Calculated properties

Task: estimate the HLE16 result for the (001) surface of N<sub>3</sub>Sc<sub>2</sub>Y in P4/nmm, no. 129 (13.8 Å film).
Answer: electron affinity 2.7 eV

Task: estimate the GGA-PBEsol result for the (11-20) surface of Cd3ZnSTe3 in R3m (11.0 Å film).
Answer: electron affinity 4.0 eV

Task: estimate the optPBE-vdW result for the (100) surface of Ba2InO3F in P4/nmm (4.2 Å film).
Answer: electron affinity 2.9 eV

Task: estimate the HSE result for the (10-10) surface of BaCoO<sub>8</sub>V<sub>2</sub> in P-3, no. 147 (13.4 Å film) (remark: doubtful: this k-mesh is coarse for a metal).
Answer: electron affinity 5.9 eV

Task: estimate the GGA-PBEsol result for the (101) surface of BeCu<sub>2</sub>I<sub>4</sub> in I-42m, no. 121 (10.5 Å film).
Answer: electron affinity 2.6 eV

Q: What does DFT-LDA give for a 2D sheet of Cl<sub>6</sub>GaIn?
A: The electron affinity is 4.1 eV.